Computed values

| Compound | System | Functional | Remark | Quadrupole coupling C_Q of ¹⁷O [MHz] |
|---|---|---|---|---|
| amorphous-phase InGaZnO$_{4}$ | O atom (bonded to 2 In and 1 Zn at 1.89 to 2.12 Å), defect-free, quenched sample 6 | LAK on r2SCAN geometries | such values missed their lab check; a learned potential made the glass | -3.80 |